amorphous InGaZnO$_4$ (a-InGaZnO$_4$), O atom (bonded to 3 In and 1 Zn; 3.63 Å from the defect) at interstitial H (charge -1; as H on metal; nearest metals Zn at 1.6 Å, Ga at 1.9 Å, Zn at 2.7 Å, Zn at 3.0 Å and Zn at 3.6 Å) by r²SCAN (remark: not checked against measurements; a learned potential made the glass; usually not the lowest form at this charge; without the cell's charged background, about 0.2 eV higher per unit of positive charge; with the core hole its sign may differ) -> initial-state oxygen 1s core-electron binding energy minus its mean value in the film without defects 0.24 eV, initial-state ΔBE(O 1s) vs. the same atom without the defect -0.04 eV